Calculated properties

Compound & System & Theory & Remark & ⁹⁵Mo Fermi contact coupling [MHz] & Molybdenum-95 axial hyperfine coupling b (A∥ = a + 2b) [MHz] \\
\hline
c-In2O3 & Al dopant on an In site adjacent to a Mo dopant on an In site, charge +1, spin 1, on the In site with 6 O at a mean 2.18 Å and the In site with 6 O at a mean 2.19 Å, about C1 symmetry, nucleus: Mo with 6 O at 2.01 to 2.17 Å, part of the defect and with the most spin & HSE06 & transition-metal guests' couplings missed their lab check; the orbital term is left out, and may be large & 83.9 & -10.4 \\